Task: estimate the DFT (r2SCAN) result for an O atom (bonded to 1 Ga and 3 Zn; 2.84 Å from the defect) at an O vacancy holding one H (charge -1; as H on metal; the missing O was bonded to 2 In and 2 Zn; nearest metals Zn at 1.7 Å, Zn at 1.9 Å, In at 2.7 Å, In at 2.7 Å and Ga at 3.2 Å) in a-InGaZnO<sub>4</sub> obtained at a quenching rate of 270 K ps⁻¹ (remark: such values missed their lab check; a learned potential made the glass; metals trap two of the electrons, and in HSE06 such forms are almost never as stable as charge +1; includes a lasting rearrangement of the glass; the sign means little, as η is near 1).
Answer: oxygen-17 quadrupolar coupling C_Q 3.05 MHz and electric field gradient asymmetry parameter 0.94